DFT results

| crystal | symmetry | system | method | remark | result | lab value |
|---|---|---|---|---|---|---|
| WNb2HfC4 | R3m | - | DFT-PBEsol | without LO-TO splitting | top zone-centre optical mode 672 cm-1 | - |
| PtZrGe4 | P2/m | - | PET-OMat-S (machine-learned potential) | - | cell volume per atom 18.9 A^3/atom | - |
| WNb2HfO10 | P4 | at p = 10 GPa | MS-PBEl | - | median energy of optical transitions 7.238 eV | - |
| C40 tungsten silicide | - | - | hybrid DFT (HSE06) | - | lowest photon energy hν with α ≥ 10 μm⁻¹ 1.501 eV; R(589 nm) 52.37 %; real part of the complex refractive index at 589 nm 5.852; k (589 nm) 1.481; real part of the complex refractive index at 193 nm 2.778; k (193 nm) 3.790 | WSi2 (C11b, I4/mmm): refractive index = 1.073 (single crystal, at 193.7 nm, along c, reflectivity and ellipsometry) |
| Ni3S | C2/m | - | SCAN+rVV10 | doubtful: it includes the strain energy of another functional's geometry | ΔEf -0.17 eV/atom | - |
| ordered LaP0.8Sb0.2 | C2/m | biaxially strained by -0.5% in the (001) plane | PET-OMat-S (machine-learned potential) | - | cell volume per atom 28.9 A^3/atom | - |
| Cu3IrSc4 | P4/mmm | - | hybrid DFT (HSE06) | - | electronic density of states near the Fermi level (within about 0.4 eV) 0.500 states/eV per atom | - |
| MoW5N6 | P3m1 | - | DFT (r2SCAN) | - | ρ 13.02 g/cm^3; average nearest-neighbor distance 1.989 angstrom; a 2.906 angstrom; cell length c 19.17 angstrom; ⟨dNN⟩ (Mo site, 4-fold coordination) 2.033 angstrom | - |
| Ba4N2S | Fd-3m | - | PET-OMAD-S (machine-learned potential) | doubtful: the cell is unstable against strain in DFT | elastic stiffness constant C11 35.78 GPa; elastic stiffness constant C12 41.04 GPa; elastic stiffness constant C44 24.03 GPa | - |
| ordered Ba0.5Sr0.5Al2O4 | P-31m | - | SevenNet-l3i5 (machine-learned potential) | - | elastic stiffness constant C44 41.17 GPa; Poisson's ratio νH in the Hill approximation 0.284; polycrystalline longitudinal sound velocity 6.295 km s⁻¹; transverse acoustic velocity vT in polycrystalline form 3.455 km s⁻¹; elastic Debye temperature θD 475.7 K | - |
| LiYO2 | P63/mmc | - | SCAN | - | electron band mass 0.53 m_e | - |
| NiCuIn2 | P-6m2 | - | hybrid DFT (HSE06) | - | theoretical Eg 0.00 eV | - |
| Cu4TiSc | P4/mmm | - | PET-OMat-S (machine-learned potential) | - | elastic stiffness constant C44 66.61 GPa; Poisson's ratio νH in the Hill approximation 0.321 | - |
| Ga4Ag5 | I4/mmm | - | PET-OMAD-S (machine-learned potential) | - | lowest Γ-point phonon frequency excluding acoustic modes (imaginary reported as negative) 38.55 cm-1 | - |
| SnAuZr | P63/mmc | - | hybrid DFT (HSE06) | - | theoretical Eg 0.00 eV | - |
| GeSb2Te4 | R3m | +1.5% shear strain between [1-100] and [0001] | r2SCAN+rVV10 | - | E_strain 0.306 meV/atom; σ_shear 0.222 GPa | - |
| SnCo | Pm-3m | - | PBEsol+DMFT | - | long-time d-shell moment in the paramagnet (maximum over sites) 0.369 μ_B; maximum short-time (τ = 0) d-shell moment 1.367 μ_B; effective mass enhancement 1.631 | - |
| TiHfCa3O7 | I4mm | - | DFT-PBEsol | - | directional harmonic mean hole mass ⟨1/mh*⟩⁻¹ 1.325 m_e | - |
| AuSrAs | P-6m2 | at p = 0.5 GPa | DFT (r2SCAN) | - | a 4.472 angstrom; cell length c 12.81 angstrom; ρ 8.070 g/cm^3; average nearest-neighbor distance 2.830 angstrom; shortest Sr nearest-neighbour distance 3.322 angstrom; longest Sr bond length in the first coordination shell 3.387 angstrom | - |
| Y3O2 | R-3m | - | DFT-PBEsol | - | Voigt–Reuss–Hill shear modulus 52.33 GPa; VRH-averaged elastic modulus E 134.2 GPa; elastic stiffness constant C11 189.6 GPa; elastic stiffness constant C12 60.21 GPa; elastic stiffness constant C13 64.22 GPa; elastic stiffness constant C33 169.7 GPa | - |
| HgCu2SiSeTe3 | Cm | biaxially strained by +2% in the (100) plane | DFT (r2SCAN) | - | a 8.548 angstrom; unit-cell parameter b 8.758 angstrom; cell length c 7.306 angstrom; ρ 6.207 g/cm^3; average nearest-neighbor distance 2.517 angstrom; shortest Hg nearest-neighbour distance 2.830 angstrom | - |
| ZnKRbTe | F-43m | - | hybrid DFT (HSE06) | - | theoretical smallest valence-to-conduction band gap at the same k-point 2.280 eV; directional harmonic mean hole mass ⟨1/mh*⟩⁻¹ 0.556 m_e; Voigt–Reuss–Hill shear modulus 8.34 GPa; VRH-averaged elastic modulus E 20.83 GPa; elastic stiffness constant C11 21.80 GPa; elastic stiffness constant C12 9.82 GPa | - |
| In6P3AsSb2 | P3m1 | +1% uniaxial strain along [0001] | M06-HF | - | theoretical Eg 4.15 eV | - |
| Sr3V2O8 | R-3m | +3% biaxial strain in the (0001) plane | DFT-PBEsol | - | E_strain 8.789 meV/atom; average in-plane stress (tensile positive) 3.451 GPa | - |